Ru5Si3 [Pbam]; DFT-PBE; density of states within about 0.4 eV of the Fermi level: 0.749 states/eV per atom
HP3-SiS2; HSE06@PBE; calculated widest gap near the Fermi level: 4.314 eV; calculated gap between filled and empty levels: 4.314 eV
rhombohedral titanium tungsten carbide (TiWC2) [R-3m, rhombohedral]; PET-OMat-S (machine-learned potential); volume: 10.3 Å³/atom
monoclinic Ge3Si5 [Pm, monoclinic], C-on-Ge substitution (site 2 of 3), 1/12 substitution; MACE-MPA-0 (machine-learned potential); substitution energy: 1.70 eV
Ti2Te2P, ultrathin sheet; DFT-PBEsol; density of states within about 0.4 eV of the Fermi level: 0.472 states/eV per atom
monoclinic Sn4SeS3 [Pm, monoclinic]; rev-vdW-DF2; electron effective mass: 0.21 m_e
trigonal NbMoS2Se2 [P3m1, trigonal], neutral vacancy on the Nb sublattice, 24-atom simulation cell; r²SCAN+D3(BJ); mean outward shift of the defect site's first shell of neighbours: 0.048 Å; largest shift of a host atom: 0.168 Å
tetragonal SrCaPCl(1 1 0) surface [P4/mmm, tetragonal], t_film = 12.1 Å; DFT-PBE (remark: doubtful: it includes the strain energy of another functional's geometry); surface energy: 0.28 J/m2
MoSi2-type Cr2Al(1 1 0) surface, t_film = 8.4 Å; DFT (LDA) (remark: doubtful: it includes the strain energy of another functional's geometry); surface energy: 2.62 J/m2
orthorhombic Al2Cl3F3 [Fmmm, orthorhombic]; SevenNet-l3i5 (machine-learned potential); volume: 17.6 Å³/atom
Ti2CSn MAX phase [P63/mmc, hexagonal], neutral interstitial Ti, 32-atom simulation cell; DFT-PBEsol; density of states within about 0.4 eV of the Fermi level: 0.536 states/eV per atom
rhombohedral GaAl3P2Sb2(11-20) surface [R3m, rhombohedral], t_film = 10.4 Å; DFT-PBE; mean distance to the nearest neighbour: 2.479 Å; distance between the film's outermost nuclei: 9.422 Å; shortest distance between two atoms: 2.325 Å